First-principles data

HSE06 run on rutile titanium(IV) oxide (P4_2/mnm), H_i-Al_Ti, charge -1, spin 1/2, about C1 symmetry, nucleus: O with 3 Ti at 1.88 to 2.03 Å, 2.03 Å from the atom with the most spin finished: net p spin on the atom (in its PAW sphere) = -0.007 electrons
HSE06 run on baddeleyite (zirconium(IV) oxide), Si_Zr-C_O, charge +3, spin 1/2, on the O site with 3 Zr at a mean 2.09 Å, about C1 symmetry, nucleus: O with 1 Si at 1.74 Å and 3 Zr at 2.21 to 2.46 Å, 2.63 Å from the atom with the most spin finished: net p spin on the atom (in its PAW sphere) = 0.012 electrons
HSE06 run on α-Al2O3 (R-3c), Pt on Al's site, charge -2, spin 1/2, about C1 symmetry, nucleus: O with 4 Al at 1.86 to 1.99 Å, 2.82 Å from the atom with the most spin (remark: this charge is never the stable one) finished: net p spin on the atom (in its PAW sphere) = 0.005 electrons
HSE06 run on wurtzite aluminium nitride (P6_3mc), V_Al-Sc_Al, charge -1, spin 1, about Cs symmetry, nucleus: N with 3 Al at 1.87 to 1.89 Å, with the most spin, mean of 2 alike finished: net p spin on the atom (in its PAW sphere) = 0.509 electrons
HSE06 run on ordered Hf0.5Zr0.5O2 (Pc), Y_Hf defect, polar orthorhombic phase, Hf and Zr in alternate (001) planes, charge 0, spin 1/2, about C1 symmetry, nucleus: O with 1 Hf at 2.02 Å, 1 Zr at 2.14 Å and 1 Y at 2.43 Å, 2.36 Å from the atom with the most spin (remark: a lower, rearranged state exists; the defect's images may have set the spin's place) finished: net p spin on the atom (in its PAW sphere) = 0.281 electrons
HSE06 run on HfO2 (Pca21), In on Hf's site, charge -2, spin 1/2, about C1 symmetry, nucleus: O with 2 Hf at 1.97 to 2.06 Å and 1 In at 2.29 Å, 2.29 Å from the atom with the most spin (remark: this charge is never the stable one; the electron may be partly the host's own) finished: net p spin on the atom (in its PAW sphere) = 0.026 electrons
HSE06 run on cubic boron nitride, V_N-Mg_B, charge -1, spin 1/2, about Cs symmetry, nucleus: N with 4 B at 1.55 to 1.57 Å, 3.85 Å from the atom with the most spin, mean of 2 alike finished: net p spin on the atom (in its PAW sphere) = 0.004 electrons
HSE06 run on wurtzite gallium mononitride, Sr_Ga defect, charge +1, spin 1, about Cs symmetry, nucleus: N with 3 Ga at 1.96 to 1.99 Å and 1 Sr at 2.34 Å, with the most spin, mean of 2 alike finished: net p spin on the atom (in its PAW sphere) = 0.519 electrons